First-principles data

| Crystal | Symmetry | Theory | Remark | Calculated bandgap energy [eV] | experiment |
|---|---|---|---|---|---|
| KCeCoS₃ | Cmcm, no. 63 | HSE06 | - | 1.20 | - |
| zirconium diiodide | P1̄, no. 2 | HSE06 | - | 1.07 | ZrI2 (α (β-MoTe2 type), P21/m): band gap = 0.1 eV (approximate, electrical) |
| Sc6BiSb2As3 | C2/m | HSE06 | - | 0.00 | - |
| ZnBe₂S₃ | Fdd2, no. 43 | HSE06 | - | 4.10 | - |
| ordered CsI₀.₅Br₀.₅ | R3̄m, no. 166 | HSE06 | - | 5.00 | - |
| Fr₂LiAcCl₆ | Fm3̄m, no. 225 | HSE06 | - | 6.39 | - |
| tungsten pentafluoride | C2/c, no. 15 | HSE06 | - | 1.65 | - |
| MgRu2Ge | Fm-3m | HSE06 | - | 0.00 | - |
| KTl | Cmce, no. 64 | HSE06 | - | 0.38 | - |
| Y3RhSi3 | C2/m | r²SCAN | - | 0.00 | - |
| FeI₃Cl₄ | Imm2, no. 44 | r²SCAN+U+rVV10 | - | 1.24 | - |
| K₃Cu₂RhF₉ | P3̄m1, no. 164 | r²SCAN | - | 0.00 | - |
| SrAg3Ni4O12 | Im-3 | HSE06 | - | 0.00 | - |
| Ba₆NpO₈ | Fm3̄m, no. 225 | r²SCAN+U | - | 1.66 | - |
| C₁₈H₁₄N₄S₃ | C2/c, no. 15 | HSE06 | - | 2.38 | - |
| BaCuFeF7 | C2 | HSE06 | - | 4.25 | - |
| C12H12NaO12Y | C2221 | HSE06 | - | 3.77 | - |
| NaAg5F8 | C2 | HSE06 | - | 1.58 | - |
| Y2Bi2O | C2/m | HSE06 | - | 0.00 | - |
| YNi₄As | Cmmm, no. 65 | r²SCAN | - | 0.00 | - |
| C₂H₆PONSCl₂ | P1̄, no. 2 | HSE06 | - | 5.15 | - |
| Sr₂IrZn₃Sn₄ | P4̄m2, no. 115 | r²SCAN | - | 0.00 | - |
| Ag₂PdCr₂O₆ | C2/m, no. 12 | r²SCAN+U | - | 1.13 | - |
| Ce₃Ag₄Ge₄ | Immm, no. 71 | HSE06 | - | 0.00 | - |
| Ba₂PtHfO₆ | Fm3̄m, no. 225 | HSE06 | - | 3.45 | - |
| NaC₆O₂Br₄ | P2₁/c, no. 14 | HSE06 | - | 1.33 | - |
| spinel Tm₂MgSe₄ | - | HSE06 | 4f levels left out | 2.23 | - |
| Na2TbMoO4(PO4) | Ibca | HSE06 | 4f levels left out | 5.76 | - |
| silver indium sulfide | R3̄m, no. 166 | HSE06 | - | 1.94 | AgInS2 (phase not stated): band gap = 1.9 eV (300 K, thermal gap) |
| Ni5Pd12Pt | C2/m | HSE06 | - | 0.00 | - |
| BaSrCeZrO₆ | P1̄, no. 2 | HSE06 | - | 4.28 | - |
| Rb₃NaMnCl₆ | R3̄m, no. 166 | HSE06 | - | 4.88 | - |